BaSrPtHg [No. 216] / r2SCAN / net magnetic moment μ 0.00 μ_B/atom
Th₃Al₄ [No. 71] / r2SCAN / net magnetic moment μ 0.16 μ_B/atom
NaIr2P2 [I4/mmm] / r2SCAN / net magnetic moment μ 0.00 μ_B/atom
Y₂Co₂I [No. 166] / r2SCAN (remark: the magnetic order is undecided) / net magnetic moment μ 0.00 μ_B/atom
Ba3Gd4O9 [R3] / r2SCAN / net magnetic moment μ 0.00 μ_B/atom
PtRh₂Te₂ [No. 63] / r2SCAN / net magnetic moment μ 0.00 μ_B/atom
KRh₂As₂ [No. 139] / PBE / net magnetic moment μ 0.00 μ_B/atom
NaMgIrH₆ [No. 216] / r2SCAN / net magnetic moment μ 0.00 μ_B/atom
Y2S3 [Pnma] / r²SCAN+rVV10 / net magnetic moment μ 0.00 μ_B/atom
KBi₂F₇ [No. 166] / r2SCAN / net magnetic moment μ 0.00 μ_B/atom
Re₅Al₄Si₆ [No. 79] / r2SCAN / net magnetic moment μ 0.00 μ_B/atom
Lu₃InTe₅ [No. 11] / r²SCAN+rVV10 / net magnetic moment μ 0.00 μ_B/atom
SnGeO₂ [No. 4] / vdW-DF3-opt2 / net magnetic moment μ 0.00 μ_B/atom
YPt6B2 [R-3m] / r2SCAN / net magnetic moment μ 0.00 μ_B/atom
PdZrTe4 [P2/m] / r²SCAN+rVV10 / net magnetic moment μ 0.00 μ_B/atom
LuPd [No. 62] / r2SCAN / net magnetic moment μ 0.00 μ_B/atom
AcCuSn [No. 194] / r2SCAN / net magnetic moment μ 0.00 μ_B/atom
Heusler YPd₂Pb [No. 225] / r2SCAN / net magnetic moment μ 0.00 μ_B/atom
Mg₂RhAu [No. 123] / LDA / net magnetic moment μ 0.00 μ_B/atom
LiSi₁₁BO₂₄ [No. 1] / r2SCAN / net magnetic moment μ 0.00 μ_B/atom
TbNi₂Sb₂ [No. 129] / r2SCAN (remark: 4f moments left out) / net magnetic moment μ 0.00 μ_B/atom
Ba₂(O₂)Cl₂ [No. 12] / vdW-DF-cx / net magnetic moment μ 0.00 μ_B/atom
BaAg₂As₂ [No. 139] / PBE / net magnetic moment μ 0.00 μ_B/atom
AgMg₂InTe₄ [No. 31] / r2SCAN / net magnetic moment μ 0.00 μ_B/atom